First-principles data

## Fe2Pd6Ag, (001) thin film, film thickness ~8 Å, plane indexed on the ordered lattice, Mn replacing the outermost Fe atoms
PBEsol results
average nearest-neighbor distance: 2.590 Å
geometric thickness (center to center of the outermost atoms): 6.560 Å
separation between a replacement atom and the closest atom in the rest of the thin film: 2.539 Å

## orthorhombic YPdGa (001) [Pnma, no. 62], 15.0 Å thick film
r2SCAN results
average nearest-neighbor distance: 2.667 Å
distance between the top and bottom atomic planes of the slab: 13.84 Å
minimum distance between any two atoms: 2.523 Å

## rhombohedral MgAg3In3 (10-11) [R-3, no. 148], 12.7 Å thick film
r2SCAN results
average nearest-neighbor distance: 2.782 Å
distance between the top and bottom atomic planes of the slab: 11.60 Å
minimum distance between any two atoms: 2.712 Å

## anti-PbCl2-type Cs2S (010), 13.2 Å thick film
HSE06 results
average nearest-neighbor distance: 3.354 Å
distance between the top and bottom atomic planes of the slab: 11.94 Å
minimum distance between any two atoms: 3.286 Å

## monoclinic BaRuCoO5 (110) [C2/c, no. 15], 10.4 Å thick film
r2SCAN results
remark: doubtful
average nearest-neighbor distance: 1.934 Å
distance between the top and bottom atomic planes of the slab: 8.739 Å
minimum distance between any two atoms: 1.774 Å

## monoclinic KAuCl2 (100) [C2/m, no. 12], 12.2 Å thick film
r2SCAN results
average nearest-neighbor distance: 2.477 Å
distance between the top and bottom atomic planes of the slab: 9.758 Å
minimum distance between any two atoms: 2.270 Å

## SrSn2Te3 [P-3m1], (11-20) surface, 11.3 Å film
HSE06 results
average nearest-neighbor distance: 3.092 Å
distance between the top and bottom atomic planes of the slab: 9.179 Å
minimum distance between any two atoms: 2.991 Å

## BaIr4Si4 [I4/m], (001) surface, 4.1 Å film
r2SCAN results
average nearest-neighbor distance: 2.370 Å
distance between the top and bottom atomic planes of the slab: 2.290 Å
minimum distance between any two atoms: 2.236 Å

## orthorhombic TaRh2 (100) [Cmmm, no. 65], 3.9 Å thick film
r2SCAN results
average nearest-neighbor distance: 2.532 Å
distance between the top and bottom atomic planes of the slab: 2.017 Å
minimum distance between any two atoms: 2.494 Å

## tetragonal SrPd2InSn (100) [P4/nmm, no. 129], 9.3 Å thick film
PBEsol results
average nearest-neighbor distance: 2.739 Å
distance between the top and bottom atomic planes of the slab: 7.755 Å
minimum distance between any two atoms: 2.636 Å

## monoclinic MnOF2 (010) [P2_1/c, no. 14], 7.4 Å thick film
r2SCAN results
average nearest-neighbor distance: 1.770 Å
distance between the top and bottom atomic planes of the slab: 6.355 Å
minimum distance between any two atoms: 1.269 Å

## orthorhombic Ta2WGe6 (001) [C222, no. 21], 6.7 Å thick film
r2SCAN results
average nearest-neighbor distance: 2.589 Å
distance between the top and bottom atomic planes of the slab: 4.787 Å
minimum distance between any two atoms: 2.559 Å

## hexagonal Sc4SnBiN2 (11-20) [P-6m2, no. 187], 5.0 Å thick film
r2SCAN results
average nearest-neighbor distance: 2.331 Å
distance between the top and bottom atomic planes of the slab: 4.365 Å
minimum distance between any two atoms: 2.047 Å

## tetragonal Nb2Ru3Al (110) [P4/mmm, no. 123], 4.4 Å thick film
r2SCAN results
average nearest-neighbor distance: 2.547 Å
distance between the top and bottom atomic planes of the slab: 2.263 Å
minimum distance between any two atoms: 2.513 Å

## PtSn4-type IrSn4 (010), 17.2 Å thick film
r2SCAN results
average nearest-neighbor distance: 2.743 Å
distance between the top and bottom atomic planes of the slab: 14.62 Å
minimum distance between any two atoms: 2.700 Å

## Y2GaSi2, (100) thin film, film thickness ~8 Å, plane indexed on the ordered lattice, Lu replacing the outermost Y atoms
PBEsol results
average nearest-neighbor distance: 2.665 Å
geometric thickness (center to center of the outermost atoms): 6.348 Å
separation between a replacement atom and the closest atom in the rest of the thin film: 2.850 Å

## pyrochlore Lu2Ge2O7 [Fd-3m]
r2SCAN results
average nearest-neighbor distance: 1.964 Å
unit-cell edge length a: 9.837 Å
average distance between Ge and its 6 nearest neighbours: 1.901 Å

## tetragonal Ag4Cu (001) [P4/nmm, no. 129], 19.1 Å thick film
r2SCAN results
average nearest-neighbor distance: 2.751 Å
distance between the top and bottom atomic planes of the slab: 17.06 Å
minimum distance between any two atoms: 2.647 Å

## YNb2B6 [P6/mmm], (10-10) surface, 18.8 Å film
r2SCAN results
average nearest-neighbor distance: 2.012 Å
distance between the top and bottom atomic planes of the slab: 17.36 Å
minimum distance between any two atoms: 1.750 Å

## NbPd2 [I4/mmm], (110) surface, 9.4 Å film
r2SCAN results
average nearest-neighbor distance: 2.678 Å
distance between the top and bottom atomic planes of the slab: 7.032 Å
minimum distance between any two atoms: 2.653 Å

## Ni2In-type FeNiGe (11-20), 8.0 Å thick film
r2SCAN results
remark: not the ground state
average nearest-neighbor distance: 2.399 Å
distance between the top and bottom atomic planes of the slab: 6.417 Å
minimum distance between any two atoms: 2.305 Å

## orthorhombic CaLaSi2 (001) [Cmcm, no. 63], 13.1 Å thick film
r2SCAN results
average nearest-neighbor distance: 2.730 Å
distance between the top and bottom atomic planes of the slab: 11.99 Å
minimum distance between any two atoms: 2.368 Å

## hexagonal IrAl6Si2 (10-10) [P-62m, no. 189], 17.3 Å thick film
r2SCAN results
average nearest-neighbor distance: 2.506 Å
distance between the top and bottom atomic planes of the slab: 15.60 Å
minimum distance between any two atoms: 2.424 Å

## hexagonal WNi3 (0001) [P6_3/mmc, no. 194], 8.4 Å thick film
r2SCAN results
average nearest-neighbor distance: 2.494 Å
distance between the top and bottom atomic planes of the slab: 6.302 Å
minimum distance between any two atoms: 2.485 Å